Simulation summary

We ran LAK on r2SCAN geometries on an O atom (neighbours Ga at 1.83 Å (which has 3 O), Ga at 1.87 Å (4 O), Zn at 1.94 Å (4 O); 2.93 Å from the defect) at an O vacancy (charge +1; the missing O was bonded to 2 In and 1 Ga; nearest metals Ga at 1.8 Å, In at 2.3 Å, In at 2.4 Å, Ga at 3.2 Å and In at 3.4 Å) in low-density a-InGaZnO4 (ρ = 5.24 g/cm³) (remark: a learned potential made the glass; this form is never the stable one in HSE06) and found that its Ns↑ − Ns↓ in the atom's PAW sphere is 0.007 electrons and its p contribution to the atom's net spin in its projector augmented-wave (PAW) sphere is 0.068 electrons.